Calculated properties

CdPaI2F6 in Cmmm
functional: r2SCAN+rVV10
density of states at the Fermi level with spin-orbit coupling: 0.06 per eV per atom

O5 Sc1 Ti2 in Cc, monoclinic
functional: r2SCAN+U
net spin moment: 0.12 Bohr magnetons per atom

Al2 Ca1 Ni1 in Cmcm, orthorhombic
functional: r2SCAN
imaginary part of the dielectric constant due to interband transitions at 0.5 eV: 68
imaginary part of the dielectric constant due to interband transitions at 0.75 eV: 38
imaginary part of the dielectric constant due to interband transitions at 1 eV: 27
imaginary part of the dielectric constant due to interband transitions at 1.25 eV: 17
imaginary part of the dielectric constant due to interband transitions at 1.5 eV: 13
imaginary part of the dielectric constant due to interband transitions at 2 eV: 12

InGaSn in Fmmm
functional: r2SCAN
principal EFG component V_zz at the In site: -1.78 ×10²¹ V/m²
asymmetry parameter of the electric field gradient at In: 0.42
size of the In NMR quadrupolar coupling C_Q: 33.2 MHz
In NQR frequency ν_NQR (highest line): 5.45 MHz
principal EFG component V_zz at the Ga site: 2.05 ×10²¹ V/m²
asymmetry parameter of the electric field gradient at Ga: 0.58

Nb2 Pd9 Te1 in P4/mmm, tetragonal
functional: r2SCAN
bare plasma frequency ω_pl: 2.71 eV
rms band velocity at the Fermi level: 3.80 ×10⁵ m/s
ρ·λ: 28.7 ×10⁻¹⁶ Ω m²
lowest Drude plasma frequency: 2.10 eV
plasma frequency along the direction where it is highest: 2.97 eV
figure of merit ρλ along the optimal transport axis: 22.9 ×10⁻¹⁶ Ω m²

Cu6 Ni1 Zn5 in Immm, orthorhombic
functional: r2SCAN
Ni 3d projected DOS at the Fermi level (states/eV per Ni atom): 0.61
Cu 3d projected DOS at the Fermi level (states/eV per Cu atom): 0.081
Zn 3d projected DOS at the Fermi level (states/eV per Zn atom): 0.007

Gd1 Ge1 K1 Se4 in P21, monoclinic
functional: r2SCAN+rVV10
size of the Gd NMR quadrupolar coupling C_Q: 221 MHz
Gd NQR frequency ν_NQR (highest line): 115 MHz
principal EFG component V_zz at the Ge site: -2.06 ×10²¹ V/m²
asymmetry parameter of the electric field gradient at Ge: 0.89
size of the Ge NMR quadrupolar coupling C_Q: 9.77 MHz
Ge NQR frequency ν_NQR (highest line): 1.52 MHz

Cu1 In5 La1 in P4/mmm, tetragonal
functional: r2SCAN
shear elastic modulus: 23.3 GPa
Young's modulus (Y): 61.7 GPa
Poisson ratio (ν): 0.33
ρ: 7.52 g/cm³
bulk modulus under hydrostatic loading: 59.0 GPa
A_U: 0.63

Co1 Ir1 Se6 in P-1, triclinic
functional: r2SCAN
bare plasma frequency ω_pl: 0.61 eV
rms band velocity at the Fermi level: 2.20 ×10⁵ m/s
ρ·λ: 304 ×10⁻¹⁶ Ω m²
lowest Drude plasma frequency: 0.46 eV
plasma frequency along the direction where it is highest: 0.75 eV
figure of merit ρλ along the optimal transport axis: 216 ×10⁻¹⁶ Ω m²

O7 Sr1 V3 in Pmmn, orthorhombic
functional: r2SCAN+U
average Bader charge of Sr: 1.69 e
average Bader charge of V: 2.10 e
average Bader charge of O: -1.14 e

Cd4 S1 Se1 Te2 in I-42m, tetragonal
functional: r2SCAN+rVV10
n-type DOS effective mass: 0.10 mₑ
effective density of states at the conduction band edge at room temperature: 8.5e+17 per cm³
spacing of the two lowest CBs: 2.23 eV
effective hole mass: 0.58 mₑ
valence-band density-of-states effective mass: 1.4 mₑ
valence-band effective DOS at room temperature: 4.1e+19 per cm³

CuMgNiF6 in P42nm
functional: HSE06
calculated band gap: 4.19 eV